Q: What does HSE06 with r2SCAN's spin-orbit shift give for ZrNBr on GaSe?
A: The calculated E_g(GaSe) is 2.98 eV and the calculated E_g(ZrNBr) is 2.58 eV.

Q: What does HSE06 with r2SCAN's spin-orbit shift give for In2Se3-oct on HfNBr?
A: The calculated E_g(HfNBr) is 2.97 eV and the calculated E_g(In₂Se₃-oct) is 1.50 eV.